We ran PBEsol + Boltzmann transport with a constant mean free path on ZrPtSi (space group Pnma) (r2SCAN structure, axes b < a < c) (remark: not checked against measurements) and found that its transverse orbital magnetoresistance Δρ/ρ (averaged over three axes, with field times mean free path at 100 T nm) is 3.8 %, its transverse orbital magnetoresistance Δρ/ρ (averaged over three axes, with field times mean free path at 1000 T nm) is 130 %, its longitudinal orbital magnetoresistance Δρ/ρ (averaged over three axes, with field times mean free path at 100 T nm) is 1.0 % and its longitudinal orbital magnetoresistance Δρ/ρ (averaged over three axes, with field times mean free path at 1000 T nm) is 16 %.

We ran r²SCAN+rVV10 on XeF2 on fluorinated α-Al2O3(0001) with 15.3 bridging F/nm² (adsorbed without dissociation, 0.73/nm²) and found that its deformation energy of the surface is 0.01 eV, its deformation energy of the adsorbate is 0.00 eV, its interaction energy of the deformed adsorbate and surface is -0.28 eV, its nonlocal dispersion term of the adsorption energy is -0.18 eV, its zero-point energy change on adsorption is 0.01 eV and its highest harmonic wavenumber of the adsorbate is 540 cm-1.

When Er-doped monoclinic HfO2 (P21/c) with Er on 12.5% of cation sites and charge-compensating vacancies on 3.12% of O sites (σ = 0, single SQS configuration, Hf28Er4O62) is calculated with r²SCAN+rVV10 (remark: not checked against measurements), the shortest edge of the pseudocubic cell is 5.138 Å, the middle edge of the pseudocubic cell is 5.195 Å and the longest edge of the pseudocubic cell is 5.295 Å.

We ran CCSD(T)//ωB97X-D3(BJ) on the gas-phase dissociative electron attachment e⁻ + EtPO3H2 → CH2P(O)(OH)2⁻ + CH3 (parent molecule: ethylphosphonic acid) (remark: not checked against measurements) and found that its thermochemical threshold energy at 0 K is 1.96 eV.

When the reaction Si-F + H2 → Si-H + HF of one molecule with one Si-F bond in fluorinated silicate glass (SiOF) containing 7 at.% F (Si36F8O68 cell) (for one representative 1.58 Å bond, attacked Si with Si–F 1.58 Å and Si–O 1.61, 1.61 and 1.61 Å, leaving F bonded to 1 Si) is calculated with PBE0-D3(BJ) on r²SCAN+rVV10 geometries (remark: the same calculation in r2SCAN+rVV10 missed its lab check on reaction energies; the glass is a bond-switching model), the reaction energy (from the free gas and the empty glass, with the by-product removed to the gas, negative if favourable) is 1.27 eV.

When Ga on Ba's site in tetragonal BaTiO3 (space group P4mm) is calculated with DD-RSH-CAM (remark: the perfect host is probably unstable at 0 K), the distance from the Ga atom to its nearest neighbour, O (charge +1) is 1.88 Å, the displacement of the Ga atom from the lattice site (charge +1) is 1.35 Å, the distance from the Ga atom to its nearest neighbour, O (charge -1) is 2.36 Å and the displacement of the Ga atom from the lattice site (charge -1) is 0.44 Å.

We ran r²SCAN on r²SCAN+rVV10 geometries on a Si atom (in I2Si; bonded to 2 I, and to 2 Si of the surface) of reacted SiI4 (split into I2Si (on Ni and Si) and 2 × I (on Ni and Si)) on clean NiSi(010) surface (indexed in Pnma with b as the shortest axis) (coverage 0.89 × 10¹⁴ cm⁻²) (remark: the thin slab distorts; the surface is metastable, as it has a lower form; other products may be lower) and found that its Bader charge of Si (ground state) is 0.39 e, its Bader charge of Si (with the core hole, counting its charge) is -0.55 e and its adsorbate's gain of Bader electrons with the core hole (which overstates the charge transfer) is 1.48.

When the dissociation of adsorbed SiH2F2 into adsorbed SiH2F and F on W(110) is calculated with r²SCAN+rVV10//rev-vdW-DF2 (remark: the same calculation in rev-vdW-DF2 missed its lab check; it probably has a faster way to split), the activation barrier from the adsorbed reactant is 0.42 eV and the energy of the transition state relative to the gas-phase reactant is -2.29 eV.

We ran r2SCAN on the N_As–V_As center in zinc-blende GaAs (charge -1, C1 symmetry, local vibrational mode: the 2nd highest of 3) and found that its share of the mode's kinetic energy (on the defect's N) is 0.94, its share of the mode's kinetic energy (on a Ga 2.07 Å from the defect's N) is 0.02 and its angle of the motion from a ⟨110⟩ direction (for the defect's N) is 15 degrees.

When CH3CH2OH on clean Mo(110) (adsorbed without dissociation, 0.89/nm²) is calculated with rev-vdW-DF2 (remark: the same calculation in r2SCAN+rVV10 missed its lab check), the adsorption energy (negative if bound) is -0.93 eV.

When electron-impact cracking of CF3CH2I gas to CF3⁺ + CH2I + 2e⁻ (parent molecule: 1,1,1-trifluoro-2-iodoethane) is calculated with B2GP-PLYP-D3(BJ)//ωB97X-D3(BJ) (remark: this method's mean absolute error is over its lab check's limit), the thermochemical threshold energy at 0 K is 13.09 eV.

When an O atom (neighbours In at 2.04 Å (which has 5 O), In at 2.08 Å (5 O), In at 2.11 Å (5 O)) in amorphous In-Ga-Zn oxide (In:Ga:Zn = 4:1:1) (defect-free, quenched sample 2) is calculated with HSE06 ΔSCF on r²SCAN geometries (remark: not checked against measurements; a learned potential made the glass), the core-level O 1s binding-energy shift (relative to its element's mean in the defect-free film) is -0.20 eV.

When interstitial H at the Si-terminated CoSi2(111) ∥ N-terminated WC-prototype TaN(0001) coincidence interface (minimum-energy site, areal solute density 1/0.86 nm⁻², commensurate 7:12 surface cells, θ = 10.9°, ε(TaN) = -2.2%, -2.2%) is calculated with r2SCAN (remark: an idealized interface, with no sites tried inside the TaN; a lower structure may exist; the clean interface may be only metastable), the shortest H-N distance from the solute is 1.02 Å, the Bader charge of the H solute is 0.33 e and the Voronoi volume of the H solute is 8.3 Å³.

When the dissociation of adsorbed RuO(CH2CHCH2) into adsorbed Ru(CH2CHCH2) and O on Ru(0001) is calculated with r²SCAN+rVV10//rev-vdW-DF2 (remark: the same calculation in rev-vdW-DF2 missed its lab check), the activation barrier from the adsorbed reactant is 0.43 eV.

We ran RPBE on the Nb adatom on the Al-terminated (001) surface of tetragonal Al3Nb (Strukturbericht D0_22) (ideal bulk truncation, energetically most favorable termination) (remark: not checked against measurements; its lowest form is Nb on Al's site plus Al adatom; uses lower magnetic states in which it wasn't relaxed; this ideal face wouldn't be stable in equilibrium) and found that its effective formation energy (against the bulk, stoichiometric crystal at 300 °C) is 0.97 eV.

When an O atom (bonded to 4 In at 2.13 to 2.29 Å) in amorphous In2O3 (a-In2O3) (quenched structure 4, no defects) is calculated with r²SCAN with semicore states (remark: such values missed their lab check; a learned potential made the glass), the quadrupole coupling C_Q of ¹⁷O is -2.15 MHz.

When the band of the twist of SiH2 bonded to I and N (mixed with the bend of NH bonded to two Si; skeletal bend at SiH2 bonded to I and N; one mode per cell) at the reacting site after the step N-H* + SiH2I2 → N-SiH2I* + HI on β-Si3N4(0001) (NH2: 6.0 nm⁻², NH: 6.0 nm⁻²) (1.5 nm² surface cell) is calculated with r²SCAN+rVV10 (remark: such values missed their lab check in r2SCAN+rVV10; the product may have lower forms), the harmonic wavenumber is 811 cm-1.

We ran PBEsol on the band of the rock of CH3 bonded to C (mixed with the C-C stretch of CH3 bonded to C; rock of CH3 bonded to N; the lower in wavenumber of 2 such; 3 modes per cell) at the reacting site after the step Si-H* + Hf(NEtMe)4 → Si-Hf(NEtMe)3* + HNEtMe on H-terminated Si(111) (one H per surface Si atom) (1.2 nm² surface cell) (remark: not checked against measurements; the product may have lower forms) and found that its infrared intensity (per cell, field normal to the surface) is 1.7 km/mol.

We ran PBEsol on a N_O center in bromellite (BeO) (in the q = -1 charge state) and found that its distance from N to Be (the 3 nearest Be) is 1.60 Å, its stretching force constant between N and Be (the 3 nearest Be) is 12.6 eV/Å², its distance from N to Be (the 4th nearest Be) is 1.61 Å and its stretching force constant between N and Be (the 4th nearest Be) is 11.6 eV/Å².

When the aqueous conversion of [Co(H3SiO4)2(H2O)4] (octahedral, quartet, ligand bound by 2 O, protonated at O ×6) to [Co(H3SiO4)2(H2O)2] (tetrahedral, quartet, ligand bound by 2 O, protonated at O ×6) (balanced by liquid water; ligand, in any protonation state: silicate) is calculated with r²SCAN-D4/SMD//B3LYP-D4 with no outer waters (remark: not checked against measurements), the standard Gibbs energy change at 25 °C is 6.9 kJ/mol.

When a substrate-free HfO2 film 8 cation layers thick, cut parallel to the (110) plane of the monoclinic P21/c crystal (2 N substituted for 3 O, 1× per 38 Å² surface cell on each side) is calculated with HSE06 on r²SCAN+rVV10 geometries (remark: not checked against measurements; the k-mesh can miss a band edge), the electron affinity (from the bulk band edge, mean of both faces) is 1.23 eV.

When the gas-phase dissociation BMe(NH2) → BMe + NH2 is calculated with r²SCAN-D4//ωB97X-D3(BJ) (remark: not checked against measurements), the bond dissociation energy at 0 K is 4.84 eV.

We ran rev-vdW-DF2 on BH2F_ads on rhodium (111) (remark: some starts fell apart, so it may be short-lived) and found that its B-H bond length within the adsorbate is 1.20 Å and its B-F bond length within the adsorbate is 1.33 Å.

We ran r²SCAN+rVV10 on gadolinium-doped Hf0.5Zr0.5O2 in the polar Pca2_1 phase, Gd on 12.5% of cation sites with compensating V_O on 3.12% of O sites ((111)-oriented film at 0% biaxial strain, single Hf14Zr14Gd4O62 special quasirandom structure) and found that its density is 8.123 g/cm³ and its effective polar phonon frequency is 285 cm-1.